DFT results

MACE-MPA-0 (machine-learned potential) run on MgZnO2 (P3m1) finished: stiffness matrix element C44 = 40.91 GPa, Hill-averaged Poisson ratio = 0.346, longitudinal wave velocity of the polycrystalline aggregate = 6.678 km/s, polycrystalline transverse sound velocity = 3.244 km/s, elastic Debye temperature θ_D = 470.7 K
EAM (force field) run on TiCuAl₂ (R3m) finished: stiffness matrix element C44 = 27.38 GPa, Hill-averaged Poisson ratio = 0.333, longitudinal wave velocity of the polycrystalline aggregate = 5.372 km/s, polycrystalline transverse sound velocity = 2.686 km/s, elastic Debye temperature θ_D = 356.6 K